{"formula": "Sn₆SiO₈", "sg": "No. 216", "case": "Bi atom occupying a Si lattice site (Bi_{Si}), 1 out of 4", "xc": "DFT (r2SCAN)", "remark": "doubtful: the cell's symmetry or starting geometry may have kept it from a lower structure", "substitution energy E_sub [eV]": 6.8}
{"formula": "Hf₃Ti₂TaN₆", "sg": "No. 12", "xc": "DFT-PBEsol", "formation energy from the elements [eV per atom]": -1.8}
{"formula": "Zr₃B₄", "sg": "No. 71", "case": "neutral H interstitial (Hᵢ), supercell size: 35 atoms, chemical potential limit: B-rich", "xc": "DFT (r2SCAN)", "formation energy [eV]": -0.8}
{"formula": "HfS₃", "sg": "No. 11", "case": "Ir atom occupying a Hf lattice site (Ir_{Hf}), dopant: Ir, 25%", "xc": "r2SCAN+D3(BJ)", "a [Å]": 5.112, "unit-cell parameter b [Å]": 3.558, "cell length c [Å]": 9.124, "doped-site bond distance d_avg, averaged over the 8 nearest neighbours [Å]": 2.613, "relative variation of the volume per atom [%]": 0.744}